DFT results

| Crystal | System | Theory | Remark | Result |
|---|---|---|---|---|
| (101) surface of α-cristobalite SiO₂ with a single-silanol density of 4.9 nm⁻² | Ni atom (in HNiS; bonded to S, and to 2 O of the surface) of the adsorbed product of the step O-Ni(C5H5)* + H2S → O-Ni(SH)* + CpH (earlier: NiCp2 binds at O-H and loses Cp as CpH), θ = 0.61 nm⁻² | r²SCAN ΔSCF on r²SCAN+rVV10 geometries | not checked against measurements; the product may have lower forms; less sure, as electrons probably drifted into a level that the hole pulls down; about the mean of a spin-split line; functionals disagree widely; less sure for a transition metal in a compound | Ni 2p3/2 core-level shift with respect to Ni bound to 4 C atoms in gaseous Ni(CO)₄ -0.65 eV; final-state relaxation contribution to the Ni 2p3/2 chemical shift from nickel bonded to 4 carbon atoms in the free Ni(CO)₄ molecule -0.96 eV |
| NiSi(010) (clean surface, Pnma indexing, b = shortest axis) | surface Ni atom (bonded to H and 4 Si, and to Si of the adsorbate; 0.2 Å above the adsorbate-free surface's top heavy atom) beside intact adsorbed SiH2(NEt2)2, θ = 0.44 nm⁻² | RPBE ΔSCF on r²SCAN+rVV10 geometries | its lab check passed, but had no case like this; the thin slab distorts; the surface is metastable, as it has a lower form | Ni 2p3/2 BE shift from the substrate signal 0.01 eV |
| adsorbate-free Ni(111) | surface Ni atom (bonded to 9 Ni, and to O and C of the adsorbate; 0.1 Å above the adsorbate-free surface's top heavy atom) beside the adsorbed product of the step CoCp(CO)2 → Co(C5H5)(CO)* + CO*, θ = 1.20 nm⁻² | r²SCAN ΔSCF on r²SCAN+rVV10 geometries | its lab check passed, but had no case like this; the product may have lower forms; about the mean of a spin-split line | Ni 2p3/2 BE shift from the substrate signal -0.08 eV; initial-state part of BE(Ni 2p3/2) − BE(substrate Ni 2p3/2) -0.11 eV; Ni 2p3/2 final-state shift vs. the substrate line 0.03 eV |